crystal	space group	case	functional	remark	result
RhAl	Pm-3m	free-standing 0.43 nm thick (111) film, 5 atomic layers, both faces Al-terminated	RPBE on rescaled r2SCAN geometries	not checked against measurements	E − E_bulk per atom (0 K, μ of excess atoms set to that of metallic Al) 0.566 eV atom⁻¹; nominal-area surface energy γ (0 K, excess atoms at the chemical potential of bulk Al metal) 1.44 J/m^2
TaN	Fm3̄m	free-standing wire, 0.43 nm across and running along [100],, 6 atoms per repeat, as Ta3N3	PBEsol on rescaled r2SCAN geometries	not checked against measurements	energy ΔE above the bulk crystalline phase (T = 0 K) 1.398 eV atom⁻¹; energy relative to bulk, normalised to the nominal surface area (T = 0 K) 2.29 J/m^2
Ti	P6₃/mmc	free-standing wire, 0.47 nm across and running along [21̄1̄0],, 3 atoms per repeat	PBEsol on rescaled r2SCAN geometries	not checked against measurements	energy ΔE above the bulk crystalline phase (T = 0 K) 2.085 eV atom⁻¹; energy relative to bulk, normalised to the nominal surface area (T = 0 K) 2.34 J/m^2
TiAl	P4/mmm	freestanding (111) thin film (t = 2.31 nm), indices of the four-atom cell, 10 atomic layers	r2SCAN	not checked against measurements; magnetic here, unlike the bulk, perhaps spuriously	energy ΔE above the bulk crystalline phase (T = 0 K) 0.147 eV atom⁻¹; energy relative to bulk, normalised to the nominal surface area (T = 0 K) 1.69 J/m^2
PtAl₂	Fm3̄m	freestanding (110) thin film (t = 1.88 nm), 9 atomic layers	RPBE on rescaled r2SCAN geometries	not checked against measurements	energy ΔE above the bulk crystalline phase (T = 0 K) 0.141 eV atom⁻¹; energy relative to bulk, normalised to the nominal surface area (T = 0 K) 1.21 J/m^2
TiSi2	Cmcm	free-standing 1.23 nm diameter [001] nanowire, 30 atoms per repeat, as Ti10Si20	RPBE on rescaled r2SCAN geometries	not checked against measurements	energy ΔE above the bulk crystalline phase (T = 0 K) 0.477 eV atom⁻¹; energy relative to bulk, normalised to the nominal surface area (T = 0 K) 1.63 J/m^2
AuAl₂	Fm3̄m	freestanding (111) thin film (t = 1.04 nm), 9 atomic layers, both faces Al-terminated and cut 0.87 Å above the next Au layer	r2SCAN	not checked against measurements	energy ΔE above the bulk crystalline phase (T = 0 K) 0.266 eV atom⁻¹; energy relative to bulk, normalised to the nominal surface area (T = 0 K) 1.23 J/m^2
Ni2Al3	P-3m1	free-standing 0.59 nm diameter [0001] nanowire, 10 atoms per repeat, as Al6Ni4	RPBE on rescaled r2SCAN geometries	not checked against measurements	energy ΔE above the bulk crystalline phase (T = 0 K) 1.015 eV atom⁻¹; energy relative to bulk, normalised to the nominal surface area (T = 0 K) 1.73 J/m^2